DFT results

formula, space group, system, functional, remark, effective mass of electrons [mₑ]
AlGaSc₂N₄, "C2/m, monoclinic", -, LDA, doubtful, 0.44
Sn3GeSSe7, Cm, "sheet, 1 layer", r²SCAN, doubtful, 0.35
Fr₃HBrF, "C2/m, monoclinic", -, HSE, -, 0.48
HfK₂H₂F₄, "Amm2, orthorhombic", -, LDA, -, 0.99
AgC₄N₃, "Ima2, orthorhombic", -, rVV10, doubtful, 3.25
Ga₂In₃P₅, "C2, monoclinic", -, GGA-PBEsol, -, 0.07
PtZrSSe₃, "Pm, monoclinic", "sheet, number of layers: 2", r²SCAN+D3(BJ), doubtful, 0.50
AgCu₃Sc₄O₈, "Imm2, orthorhombic", -, GGA-PBEsol, doubtful, 1.02
Cr₂Cu₂Ba₂TeS₅, "Pm, monoclinic", -, HSE, doubtful, 0.70
InHgCsCl₆, "P312, trigonal", -, r²SCAN+D3(BJ)+SOC, -, 0.76
Mo3S2Se4, Cm, "sheet, 1 layer", r²SCAN+D3(BJ), -, 0.50
FrNaH2, P4/nmm, -, MS-PBEl, -, 0.45
Bi5Sb3O14, P-1, -, GGA-PBEsol, -, 1.77
Ba₄GeTeIBr, "P2/m, monoclinic", -, r²SCAN, doubtful: the gap is so narrow that the bands may be inverted, 0.36
CdLiRbTe₂, "I4̄m2, tetragonal", -, MS2, -, 0.19
Rb4SeTe, R-3m, -, r²SCAN, -, 0.32